Q: What does r²SCAN-L give for WSn₃S₃Se₅ (space group P3m1, trigonal)?
A: The DOS near E_F (about ±0.4 eV) is 0.224 states/eV per atom.

Task: estimate the HSE06 result for Mg₆HfZr₂In₃ (space group C2/m, monoclinic).
Answer: DOS near E_F (about ±0.4 eV) 0.368 states/eV per atom and formation energy referenced to the P4/mmm phases of Mg₂HfIn and Mg₂ZrIn -0.274 meV atom⁻¹

Task: estimate the r²SCAN+D3(BJ)-ATM result for Zr₆ScGa₂P₃ (space group C2/m, monoclinic).
Answer: DOS near E_F (about ±0.4 eV) 0.745 states/eV per atom

Task: estimate the WC result for Al2Ga2N2AsSb (space group Pmm2).
Answer: DOS near E_F (about ±0.4 eV) 0.180 states/eV per atom

Q: What does PBEsol give for MnCoNi4 (space group Pmmm)?
A: The DOS near E_F (about ±0.4 eV) is 1.359 states/eV per atom, the spin polarisation of the electronic states near the Fermi level is -8.71 % and the largest on-site spin moment is 2.148 μB.

Q: What does rVV10 give for W₂ReS₅Te (space group Cm, monoclinic)?
A: The DOS near E_F (about ±0.4 eV) is 0.350 states/eV per atom, the G_Hill is 26.33 GPa, the Young's modulus (Voigt–Reuss–Hill average) is 66.64 GPa, the highest zone-center phonon frequency of the computed cell is 384.8 1/cm and the Poisson's ratio (Hill) is 0.266.

Task: estimate the r²SCAN-L result for HfV₂Mn (space group Immm, orthorhombic).
Answer: DOS near E_F (about ±0.4 eV) 1.044 states/eV per atom

Task: estimate the HSE06 result for Ta₂RuAlN₂ (space group P4/nmm, tetragonal).
Answer: DOS near E_F (about ±0.4 eV) 0.270 states/eV per atom

Task: estimate the HSE06 result for MgHgIrCu3 (space group R3m).
Answer: DOS near E_F (about ±0.4 eV) 0.302 states/eV per atom, highest zone-center phonon frequency of the computed cell 304.2 1/cm and formation energy referenced to the R-3m phases of Mg₂IrCu₃ and Hg₂IrCu₃ -36.41 meV atom⁻¹

Task: estimate the MS1 result for MnIr₃ (space group P4/mmm, tetragonal) (+2.25% equibiaxial strain in (110)) (remark: not the ground state).
Answer: DOS near E_F (about ±0.4 eV) 0.977 states/eV per atom and largest on-site spin moment 3.205 μB

Q: What does vdW-DF-C09 give for Hf2NbIn (space group Cmmm)?
A: The DOS near E_F (about ±0.4 eV) is 0.997 states/eV per atom.

Q: What does LDA give for Co4Ni2Al5In (space group I4/mmm)?
A: The DOS near E_F (about ±0.4 eV) is 0.575 states/eV per atom.

Q: What does SOGGA11 give for InSnBi (space group Cm)?
A: The DOS near E_F (about ±0.4 eV) is 0.544 states/eV per atom.

Task: estimate the LDA result for Hf₅Mo (space group Cmmm, orthorhombic).
Answer: DOS near E_F (about ±0.4 eV) 1.113 states/eV per atom

Task: estimate the PBEsol result for In₅GaS₈ (space group I-4, tetragonal) (under uniaxial strain of -2% in the [110] direction).
Answer: DOS near E_F (about ±0.4 eV) 0.209 states/eV per atom, strain energy E_s -1.142 meV atom⁻¹ and stress along the uniaxial loading direction (positive for tension) 0.054 GPa

Q: What does optB88-vdW give for La3Y2LuSb3P3 (space group Cm)?
A: The DOS near E_F (about ±0.4 eV) is 0.200 states/eV per atom.

Q: What does LDA (VWN) give for TaNi2 (space group I4/mmm)?
A: The DOS near E_F (about ±0.4 eV) is 0.498 states/eV per atom.

Task: estimate the PBEsol result for HfMoGe (space group Pnma, orthorhombic) (under uniaxial strain of +0.5% in the [010] direction).
Answer: DOS near E_F (about ±0.4 eV) 0.460 states/eV per atom, strain energy E_s 0.181 meV atom⁻¹ and stress along the uniaxial loading direction (positive for tension) 0.716 GPa

Task: estimate the rVV10 result for CuAu-type NbIr.
Answer: DOS near E_F (about ±0.4 eV) 0.890 states/eV per atom

Task: estimate the HSE12 result for MgIn3 (space group Fmmm).
Answer: DOS near E_F (about ±0.4 eV) 0.354 states/eV per atom

Task: estimate the SOGGA result for LuPtP (space group Amm2).
Answer: DOS near E_F (about ±0.4 eV) 0.374 states/eV per atom

Q: What does SOGGA give for Pt₂RhAuZn₂ (space group I4/mmm, tetragonal)?
A: The DOS near E_F (about ±0.4 eV) is 0.705 states/eV per atom and the formation energy referenced to the P4/mmm phases of Pt₃AuZn₂ and Rh₃AuZn₂ is 0.223 meV atom⁻¹.

Task: estimate the HISS result for Zr₂Fe (space group I4/mcm, tetragonal).
Answer: DOS near E_F (about ±0.4 eV) 0.671 states/eV per atom and highest zone-center phonon frequency of the computed cell 273.7 1/cm

Task: estimate the HSE06+D3(BJ) result for Nb₂AgCl₁₂ (space group P-1, triclinic) (remark: doubtful: the average over energy may be far from the value at the Fermi level itself, and can even change the other way).
Answer: DOS near E_F (about ±0.4 eV) 0.184 states/eV per atom